Computed values

r2SCAN+rVV10 run on bare cubic TaN(100), distorted, H2O adsorbed on a full inhibitor layer of butylphosphonic acid (bound by BuPO3H2 → PC4H10O3* + ½ H2; 5.2 per nm²), 1.54 nm² cell (remark: the ideal slab's distortion is peculiar to this cell; the reference surface relaxed to a lower form) finished: shortest distance from the molecule's H to the surface's C = 2.63 Å, net Bader charge of the adsorbed molecule = 0.00 e
r2SCAN+rVV10 run on pristine TiN(100), H2O adsorbed on a full inhibitor layer of butylphosphonic acid (bound by BuPO3H2 → PC4H10O3* + ½ H2; 5.6 per nm²), 1.78 nm² supercell (remark: its electronic state is in doubt) finished: shortest distance from the molecule's H to the surface's C = 2.49 Å, net Bader charge of the adsorbed molecule = 0.00 e
r2SCAN+rVV10 run on Si(100)-(2×1), with one H on each dimer atom, carrying the product of Si-H* + Ru(tmm)(CO)3 → Si-Ru(CO)3(tmm·H)*, H2 adsorbed, 1.18 nm² supercell (remark: the precursor's own reaction is doubtful) finished: shortest distance from the molecule's H to the surface's C = 3.09 Å
r2SCAN+rVV10 run on clean W(110) surface, H2O adsorbed on a full inhibitor layer of (diethylamino)trimethylsilane (bound by SiMe3(NEt2) → SiC7H18N* + ½ H2; 2.0 per nm²), 1.48 nm² supercell finished: shortest distance from the molecule's H to the surface's C = 2.17 Å, net Bader charge of the adsorbed molecule = -0.11 e